Calculated properties

| crystal | space group | case | functional | remark | result |
|---|---|---|---|---|---|
| monoclinic ZrO2 | P21/c | Si on Zr's site, in its lowest form at each charge | DD-r²SCAN | the supercell may bias an open shell's anisotropy; not checked against measurements | slope of the formation energy with tensile biaxial strain in the (001) plane (charge -1, Fermi level at the valence band top) -28 meV/%; slope of the formation energy with tensile strain under uniaxial stress along [100] (charge -1, Fermi level at the valence band top) -87 meV/% |
| beta-Ga2O3 | - | Ti_Ga–O_i center, lowest-energy structure taken separately for each charge | DD-r²SCAN | the pair may not be bound; the supercell may bias an open shell's anisotropy; not checked against measurements | slope of the formation energy with tensile biaxial strain in the (001) plane (charge +2, Fermi level at the valence band top) -126 meV/%; slope of the formation energy with tensile strain under uniaxial stress along [100] (charge +2, Fermi level at the valence band top) -7 meV/% |
| InGaZnO4 | P2/m | Ir on Ga's site, with its cations ordered, in its lowest form at each charge | DD-r²SCAN | the supercell may bias an open shell's anisotropy; not checked against measurements | slope of the formation energy with tensile biaxial strain in the (001) plane (charge +1, Fermi level at the valence band top) -5 meV/%; slope of the formation energy with tensile strain under uniaxial stress along [100] (charge +1, Fermi level at the valence band top) 29 meV/% |
| MgO | - | Hf_Mg center, lowest-energy structure taken separately for each charge | DFT (r2SCAN) | the supercell may bias an open shell's anisotropy; not checked against measurements | slope of the formation energy with tensile biaxial strain in the (001) plane (charge +1, Fermi level at the valence band top, minimum over orientations) -158 meV/%; slope of the formation energy with tensile biaxial strain in the (001) plane (charge +1, Fermi level at the valence band top, maximum over orientations) -108 meV/%; slope of the formation energy with tensile strain under uniaxial stress along [110] (charge +1, Fermi level at the valence band top, minimum over orientations) -75 meV/%; slope of the formation energy with tensile strain under uniaxial stress along [110] (charge +1, Fermi level at the valence band top, maximum over orientations) -51 meV/% |
| cubic Y2O3 | - | Cu_Y center, lowest-energy structure taken separately for each charge | DFT (r2SCAN) | the supercell may bias an open shell's anisotropy; not checked against measurements | slope of the formation energy with tensile biaxial strain in the (001) plane (charge 0) 113 meV/%; slope of the formation energy with tensile strain under uniaxial stress along [110] (charge 0, minimum over orientations) 32 meV/%; slope of the formation energy with tensile strain under uniaxial stress along [110] (charge 0, maximum over orientations) 59 meV/% |
| sapphire (Al2O3) | - | Cd_Al center, lowest-energy structure taken separately for each charge | hybrid DFT (HSE06) | the supercell may bias an open shell's anisotropy; not checked against measurements | slope of the formation energy with tensile biaxial strain in the (001) plane (charge +1, Fermi level at the valence band top) -199 meV/%; slope of the formation energy with tensile strain under uniaxial stress along [100] (charge +1, Fermi level at the valence band top) -70 meV/% |
| α-quartz SiO2 | P3_221, No. 154 | F_i center, lowest-energy structure taken separately for each charge | hybrid DFT (HSE06) | the supercell may bias an open shell's anisotropy; not checked against measurements | slope of the formation energy with tensile biaxial strain in the (001) plane (charge 0) -112 meV/%; slope of the formation energy with tensile strain under uniaxial stress along [100] (charge 0, minimum over orientations) -87 meV/%; slope of the formation energy with tensile strain under uniaxial stress along [100] (charge 0, maximum over orientations) -29 meV/% |
| rutile GeO2 | - | N_O center, lowest-energy structure taken separately for each charge | DD-r²SCAN | the supercell may bias an open shell's anisotropy; not checked against measurements | slope of the formation energy with tensile biaxial strain in the (001) plane (charge 0) -41 meV/%; slope of the formation energy with tensile strain under uniaxial stress along [100] (charge 0) -11 meV/% |
| monoclinic HfO2 | P21/c | Mn on Hf's site, in its lowest form at each charge | DFT (r2SCAN) | the supercell may bias an open shell's anisotropy; not checked against measurements | slope of the formation energy with tensile biaxial strain in the (001) plane (charge -1, Fermi level at the valence band top) 22 meV/%; slope of the formation energy with tensile strain under uniaxial stress along [100] (charge -1, Fermi level at the valence band top) -35 meV/% |
| cubic CaF2 | - | O_F–H_i center, lowest-energy structure taken separately for each charge | hybrid DFT (HSE06) | the supercell may bias an open shell's anisotropy; not checked against measurements | slope of the formation energy with tensile biaxial strain in the (001) plane (charge +1, Fermi level at the valence band top, minimum over orientations) -93 meV/%; slope of the formation energy with tensile biaxial strain in the (001) plane (charge +1, Fermi level at the valence band top, maximum over orientations) -16 meV/%; slope of the formation energy with tensile strain under uniaxial stress along [110] (charge +1, Fermi level at the valence band top, minimum over orientations) -55 meV/%; slope of the formation energy with tensile strain under uniaxial stress along [110] (charge +1, Fermi level at the valence band top, maximum over orientations) 18 meV/% |
| A-type La2O3 | - | Al_La–V_O center, lowest-energy structure taken separately for each charge | DD-r²SCAN | the supercell may bias an open shell's anisotropy; not checked against measurements | slope of the formation energy with tensile biaxial strain in the (001) plane (charge +1, Fermi level at the valence band top) 219 meV/%; slope of the formation energy with tensile strain under uniaxial stress along [100] (charge +1, Fermi level at the valence band top, minimum over orientations) -5 meV/%; slope of the formation energy with tensile strain under uniaxial stress along [100] (charge +1, Fermi level at the valence band top, maximum over orientations) 66 meV/% |
| cubic Sc2O3 | Ia-3, No. 206 | N_O center, lowest-energy structure taken separately for each charge | DD-r²SCAN | the supercell may bias an open shell's anisotropy; not checked against measurements | slope of the formation energy with tensile biaxial strain in the (001) plane (charge +2, Fermi level at the valence band top, minimum over orientations) -138 meV/%; slope of the formation energy with tensile biaxial strain in the (001) plane (charge +2, Fermi level at the valence band top, maximum over orientations) 54 meV/%; slope of the formation energy with tensile strain under uniaxial stress along [110] (charge +2, Fermi level at the valence band top, minimum over orientations) -67 meV/%; slope of the formation energy with tensile strain under uniaxial stress along [110] (charge +2, Fermi level at the valence band top, maximum over orientations) 57 meV/% |
| beta-Si3N4 | - | C_i center, lowest-energy structure taken separately for each charge | DFT (r2SCAN) | the supercell may bias an open shell's anisotropy; not checked against measurements | slope of the formation energy with tensile biaxial strain in the (001) plane (charge 0) -127 meV/%; slope of the formation energy with tensile strain under uniaxial stress along [100] (charge 0, minimum over orientations) -90 meV/%; slope of the formation energy with tensile strain under uniaxial stress along [100] (charge 0, maximum over orientations) 21 meV/% |
| bixbyite In2O3 | Ia-3, No. 206 | Ru_In center, lowest-energy structure taken separately for each charge | DD-r²SCAN | the supercell may bias an open shell's anisotropy; not checked against measurements | slope of the formation energy with tensile biaxial strain in the (001) plane (charge +2, Fermi level at the valence band top) 48 meV/%; slope of the formation energy with tensile strain under uniaxial stress along [110] (charge +2, Fermi level at the valence band top, minimum over orientations) -3 meV/%; slope of the formation energy with tensile strain under uniaxial stress along [110] (charge +2, Fermi level at the valence band top, maximum over orientations) 36 meV/% |
| rutile SnO2 | P42/mnm | C on O's site, in its lowest form at each charge | hybrid DFT (HSE06) | the supercell may bias an open shell's anisotropy; not checked against measurements | slope of the formation energy with tensile biaxial strain in the (001) plane (charge -1, Fermi level at the valence band top) -122 meV/%; slope of the formation energy with tensile strain under uniaxial stress along [100] (charge -1, Fermi level at the valence band top) -25 meV/% |
| monoclinic ZrHfO4 | Pc, No. 7 | Cr_Hf center, atomically ordered alloy, global-minimum geometry for each charge state q | hybrid DFT (HSE06) | the supercell may bias an open shell's anisotropy; not checked against measurements | slope of the formation energy with tensile biaxial strain in the (001) plane (charge 0) 35 meV/%; slope of the formation energy with tensile strain under uniaxial stress along [100] (charge 0) -30 meV/% |
| zircon-type HfSiO4 | - | B_Si center, lowest-energy structure taken separately for each charge | hybrid DFT (HSE06) | the supercell may bias an open shell's anisotropy; not checked against measurements | slope of the formation energy with tensile biaxial strain in the (001) plane (charge 0) 45 meV/%; slope of the formation energy with tensile strain under uniaxial stress along [100] (charge 0, minimum over orientations) -12 meV/%; slope of the formation energy with tensile strain under uniaxial stress along [100] (charge 0, maximum over orientations) 55 meV/% |